DFT results

DFT-PBEsol gives the band of the O-H stretch of weakly hydrogen-bonded OH bonded to Si (the lower in wavenumber of 2 such; one mode per cell) at the reacting site before the step O-SiMe3* + AlMe3 → O-AlMe2* + SiMe4 (earlier: SiMe3(NMe2) binds at O-H and loses NMe2 as HNMe2) on (101)-oriented alpha-cristobalite SiO₂ with 4.9 Q3 Si-OH surface sites per nm² (in-plane cell area of 1.6 nm²) (remark: such values missed their lab check in r2SCAN+rVV10) a harmonic frequency of 3506 1/cm.